crystal & system & theory & remark & result \\
\hline
Ru(C₂H₅)* dissociation to Ru(C₂H₄)* + H* at the (101̄5) surface of ruthenium & - & optB88-vdW//rev-vdW-DF2 & the same calculation in rev-vdW-DF2 missed its lab check; the barrier may be too low, as DFT didn't follow the whole path & barrier height from the adsorbed reactant to the transition state 0.19 eV \\
SiFI₂(a) → SiI₂(a) + F(a) on the Si-terminated (111) face of TiSi₂, Strukturbericht C54 & - & r²SCAN+rVV10//rev-vdW-DF2 & the same calculation in rev-vdW-DF2 missed its lab check & barrier height from the adsorbed reactant to the transition state 0.59 eV \\
CH₃CHCH₂* dissociation to CH₂CHCH₂* + H* at the (111) surface of molybdenum & - & rev-vdW-DF2 & this method missed its lab check & barrier height from the adsorbed reactant to the transition state 0.28 eV; transition-state level on the energy profile, with the gas-phase reactant as zero -1.24 eV \\
CCHCHCO(ads) → CCHCHC(ads) + O(ads) on Rh(111) at an O precoverage of 6.0 nm⁻² & simulation cell of 1.01 nm² in the surface plane & optB88-vdW//rev-vdW-DF2 & the same calculation in rev-vdW-DF2 missed its lab check on clean surfaces' barriers; the layer rearranges into a higher form than its reference, and a lower one may exist & barrier height from the adsorbed reactant to the transition state 2.25 eV; Ea,rev (from separately adsorbed products) 1.59 eV; change in apparent activation energy relative to the clean surface, both measured from the gas phase 1.42 eV \\